When a (10-11) film of Li$_{3}$Al$_{2}$ (about 11 Å thick ({411} on the underlying cubic axes), with Zn for the outermost Li) is calculated with GGA-PBEsol, the average nearest-neighbour interatomic distance is 2.684 Å, the thickness between the outermost atoms is 10.75 Å and the first-neighbor distance from a substitutional site to the film's host atoms is 2.587 Å.
We ran GGA-PBE on monoclinic AuAl(100) (space group P2$_{1}$/m) (19.1 Å film) and found that its average nearest-neighbour interatomic distance is 2.609 Å, its film thickness measured between the outermost atomic centers is 17.68 Å and its shortest interatomic distance is 2.583 Å.
We ran GGA-PBEsol on monoclinic Hf$_{2}$N$_{2}$O(100) (space group C2/m) (11.1 Å film) and found that its average nearest-neighbour interatomic distance is 2.074 Å, its film thickness measured between the outermost atomic centers is 9.735 Å and its shortest interatomic distance is 1.954 Å.
When trigonal CrMnSe$_{2}$(10-10) (space group P-3m1) (9.9 Å film) is calculated with GGA-PBE (remark: not the ground state), the average nearest-neighbour interatomic distance is 2.609 Å, the film thickness measured between the outermost atomic centers is 8.806 Å and the shortest interatomic distance is 2.592 Å.
When a (0001) film of W2Mo5 (about 13 Å thick ({111} on the underlying cubic axes), with Nb for the outermost Mo) is calculated with GGA-PBEsol, the average nearest-neighbour interatomic distance is 2.632 Å, the thickness between the outermost atoms is 11.48 Å and the first-neighbor distance from a substitutional site to the film's host atoms is 2.599 Å.
When a sheet of Zr$_{2}$PtSe$_{2}$S$_{4}$ is calculated with r2SCAN meta-GGA, the average nearest-neighbour interatomic distance is 2.479 Å, the thickness between the outermost atoms is 3.116 Å, the a-axis lattice constant is 6.275 Å, the unit-cell parameter b is 10.88 Å, the average bond length from Zr to its 6 closest atoms is 2.610 Å and the average bond length from Pt to its 6 closest atoms is 2.473 Å.
When alpha-cristobalite SiO$_{2}$(001) (space group P4$_{1}$2$_{1}$2) (8.8 Å film) is calculated with GGA-PBEsol, the average nearest-neighbour interatomic distance is 1.591 Å, the film thickness measured between the outermost atomic centers is 7.856 Å and the shortest interatomic distance is 1.520 Å.
When chalcopyrite CuInSe$_{2}$(110) (10.2 Å film) is calculated with GGA-PBEsol, the average nearest-neighbour interatomic distance is 2.411 Å, the film thickness measured between the outermost atomic centers is 8.716 Å and the shortest interatomic distance is 2.305 Å.
When a sheet of BiSb3Te6 is calculated with GGA-PBE, the average nearest-neighbour interatomic distance is 2.954 Å, the thickness between the outermost atoms is 6.519 Å, the a-axis lattice constant is 4.324 Å, the unit-cell parameter b is 10.83 Å, the average bond length from Sb to its 3 closest atoms is 2.979 Å and the average bond length from Bi to its 3 closest atoms is 2.992 Å.
We ran GGA-PBEsol on orthorhombic Zr$_{3}$WRu$_{2}$Si$_{3}$(010) (space group Amm2) (17.7 Å film) and found that its average nearest-neighbour interatomic distance is 2.557 Å, its film thickness measured between the outermost atomic centers is 16.29 Å and its shortest interatomic distance is 2.388 Å.
When monoclinic Fe$_{2}$Ni$_{3}$(100) (space group C2/m) (10.7 Å film) is calculated with GGA-PBEsol, the average nearest-neighbour interatomic distance is 2.408 Å, the film thickness measured between the outermost atomic centers is 9.695 Å and the shortest interatomic distance is 2.375 Å.
When WC-type MoN(11-20) (space group P-6m2) (7.2 Å film) is calculated with GGA-PBE, the average nearest-neighbour interatomic distance is 2.122 Å, the film thickness measured between the outermost atomic centers is 5.617 Å and the shortest interatomic distance is 2.069 Å.
When a sheet of monoclinic Mo$_{3}$S$_{4}$Se$_{2}$ (space group Cm) (1 layer) is calculated with PBE+D3(BJ), the average nearest-neighbour interatomic distance is 2.427 Å, the thickness between the outermost atoms is 3.489 Å, the a-axis lattice constant is 3.195 Å and the unit-cell parameter b is 16.57 Å.
We ran r2SCAN meta-GGA on the (110) surface of chalcopyrite CdGeAs2 (space group I-42d) (6.4 Å film) and found that its average nearest-neighbour interatomic distance is 2.454 Å, its film thickness measured between the outermost atomic centers is 5.060 Å and its shortest interatomic distance is 2.324 Å.
When rhombohedral Ga$_{2}$NP(11-20) (space group R3m) (3.5 Å film) is calculated with GGA-PBEsol, the average nearest-neighbour interatomic distance is 1.959 Å, the film thickness measured between the outermost atomic centers is 2.660 Å and the shortest interatomic distance is 1.844 Å.
We ran GGA-PBEsol on L12 Pt$_{3}$Zn(111) (space group Pm-3m) (6.7 Å film) and found that its average nearest-neighbour interatomic distance is 2.707 Å, its film thickness measured between the outermost atomic centers is 4.589 Å and its shortest interatomic distance is 2.696 Å.